DFT results

rev-vdW-DF2 gives SiHCl₃* → SiCl₃* + H* on Cl-precovered, Si-terminated NiSi₂(111) (8.7 Cl/nm²) (slab area 1.15 × 10⁻¹⁴ cm² per cell) (remark: the barrier may be too high, as the path starts above the reactants' lowest state; the surface itself rearranges; the layer rearranges into a higher form than its reference, and a lower one may exist) a Si-H bond length in the transition state (breaking bond) of 2.38 Å, a TS imaginary mode frequency with a frozen slab (absolute value) of 929 cm^-1, a net QTAIM charge on the adsorbate in the transition state of -0.42 e and a zero-point energy correction to the forward activation energy of -0.11 eV.

rev-vdW-DF2 predicts that the reaction Si3H8* → SiH3SiHSiH3* + H* on Ru/Si-terminated CsCl-type RuSi(110) precovered with 14.4 Si per nm² (0.97 nm² cell) (remark: the surface itself rearranges) has a Si-H bond length in the transition state (breaking bond) of 1.73 Å, a TS imaginary mode frequency with a frozen slab (absolute value) of 232 cm^-1, a net QTAIM charge on the adsorbate in the transition state of -0.28 e and a zero-point energy correction to the forward activation energy of -0.09 eV.

rev-vdW-DF2 predicts that SiH₂OCH₃(ads) → SiHOCH₃(ads) + H(ads) on HfSi(210) (Si termination, b < c < a setting) has a Si-H bond length in the transition state (breaking bond) of 2.08 Å, a TS imaginary mode frequency with a frozen slab (absolute value) of 753 cm^-1, a net QTAIM charge on the adsorbate in the transition state of -0.67 e and a zero-point energy correction to the forward activation energy of -0.10 eV.